Computed values

SnNi2LuLa [Cmmm] | PET-OMat-S (machine-learned potential) | volume: 21 Å³/atom
V2RuIrRh8 [C2/m] | optPBE-vdW | volume: 14 Å³/atom
Sr2HfZrSb4 [P2/m] | PET-OMat-S (machine-learned potential) | volume: 30 Å³/atom
Al4P2BiAs [I-4] | MS-PBEl | volume: 24 Å³/atom